{"compound": "SiO2 on Si(001)", "system": "P on Si's site with added H (charge +2; 2.7 Å into the Si from the interface; nearest its centre are H at 2.0 Å, P at 2.0 Å and Si at 2.0 Å) in a stack", "method": "PBEsol on HSE06 geometries", "remark": "atoms' shifts narrowly missed their lab check; one small model of the interface", "defect-induced initial-state Si 2p core-level shift for one atom 3.1 Å from the defect center [eV]": 1.13, "defect-induced initial-state Si 2p core-level shift for one atom 3.2 Å from the defect center [eV]": 0.75, "defect-induced initial-state O 1s core-level shift for one atom 3.5 Å from the defect center [eV]": 1.18, "defect-induced initial-state Si 2p core-level shift for one atom 3.6 Å from the defect center [eV]": 0.66, "defect-induced initial-state Si 2p core-level shift for one atom 3.7 Å from the defect center [eV]": 0.85, "defect-induced initial-state Si 2p core-level shift for one atom 4.1 Å from the defect center [eV]": 0.69}